DFT results

ωB97X-D3(BJ) predicts that gaseous AlMe2(OCH2CF3)⁻ (doublet, anion of: dimethyl(2,2,2-trifluoroethoxo)aluminium) has a Hirshfeld charge of the aluminum atom of 0.14 e, a least positive Hirshfeld charge on one methyl ligand of -0.34 e, a maximum Hirshfeld charge on a single methyl ligand of -0.33 e, a Hirshfeld charge on the 2,2,2-trifluoroethoxo ligand of -0.47 e, a Hirshfeld spin population on the Al atom of 0.74 and a Hirshfeld spin population of each methyl group bound to the central atom of 0.09. ωB97X-D3(BJ) predicts that gaseous AlF3⁻ (doublet, anion of: aluminium trifluoride) has a Hirshfeld charge of the aluminum atom of 0.17 e, a Hirshfeld net atomic charge on each fluorine of -0.39 e, a Hirshfeld spin population on the Al atom of 0.86 and a Hirshfeld N_α − N_β for each F atom of 0.05. ωB97X-D3(BJ) predicts that gaseous AlF3(NHMe2) (name: (dimethylamine)trifluoroaluminium) has a Hirshfeld charge of the aluminum atom of 0.57 e, a Hirshfeld net atomic charge on each fluorine of -0.32 e and a Hirshfeld charge on the dimethylamine ligand of 0.39 e. ωB97X-D3(BJ) predicts that gaseous AlEt2 (name: diethylaluminium) has a Hirshfeld charge of the aluminum atom of 0.36 e, a Hirshfeld partial charge of each Et group of -0.18 e, a Hirshfeld spin population on the Al atom of 0.76 and a Hirshfeld spin population on each ethyl ligand of 0.12. ωB97X-D3(BJ) gives gaseous AlMe3(AsH3) (name: (arsine)trimethylaluminium) a Hirshfeld charge of the aluminum atom of 0.42 e, a net Hirshfeld charge of each methyl (CH3) ligand of -0.23 e and a Hirshfeld charge on the arsine ligand of 0.26 e. ωB97X-D3(BJ) gives gaseous AlMe2(vinyl)⁻ (doublet, anion of: dimethyl(vinyl)aluminium) (remark: the ion is at best metastable) a Hirshfeld charge of the aluminum atom of 0.10 e, a net Hirshfeld charge of each methyl (CH3) ligand of -0.35 e, a Hirshfeld charge on the vinyl group of -0.41 e, a Hirshfeld spin population on the Al atom of 0.73, a Hirshfeld spin population of each methyl group bound to the central atom of 0.08 and a Hirshfeld spin population of the vinyl group of 0.11. ωB97X-D3(BJ) gives gaseous AlMe2(NMe2) (name: (dimethylamido)dimethylaluminium) a Hirshfeld charge of the aluminum atom of 0.57 e, a net Hirshfeld charge of each methyl (CH3) ligand of -0.19 e and a Hirshfeld charge of the dimethylamido group of -0.19 e. ωB97X-D3(BJ) predicts that gaseous AlH2(NEt2)⁺ (doublet, cation of: (diethylamido)dihydridoaluminium) has a Hirshfeld charge of the aluminum atom of 0.68 e, a partial charge (Hirshfeld) per terminal H on the central Al of -0.12 e, a diethylamido (NEt2) Hirshfeld group charge of 0.56 e, a Hirshfeld spin population on the Al atom of 0.05, a spin population (Hirshfeld) of each terminal hydrogen attached to the central aluminum of 0 and a sum of Hirshfeld atomic spin populations over the diethylamido ligand of 0.95.